First-principles data

crystal  system  method  remark  result
diamond cubic silicon  substitutional Zn atom paired with a Fe interstitial (Zn_{Si}–Fe_{i}), charge -1, spin 3/2, about C3v symmetry, nucleus: Si with 3 Si at 2.34 to 2.37 Å, 1 Zn at 2.42 Å and 1 Fe at 2.65 Å, 2.65 Å from the atom with the most spin, mean of 3 alike  DD-PBE0 on HSE06 geometries  the isotropic part lacks core polarization  Fermi-contact hyperfine coupling a for silicon-29 -14.5 MHz; anisotropic part b of the silicon-29 hyperfine interaction (where A∥ = a + 2b) -2.16 MHz
amorphous In-Ga-Zn oxide (In:Ga:Zn = 2:1:1)  Zn atom (bonded to 4 O; 3.51 Å from the defect) at an O vacancy holding one H (charge -1; as H on metal; the missing O was bonded to 1 In, 1 Ga and 2 Zn; nearest metals In at 1.8 Å, Zn at 2.0 Å, Zn at 2.3 Å, Ga at 2.7 Å and Ga at 3.5 Å)  DFT (r2SCAN)  such values missed their lab check; a learned potential made the glass; it may ionize in a larger cell; metals trap two of the electrons, and in HSE06 such forms are almost never as stable as charge +1  nuclear quadrupole coupling constant C_Q of ⁶⁷Zn 22.7 MHz; quadrupole asymmetry parameter η 0.80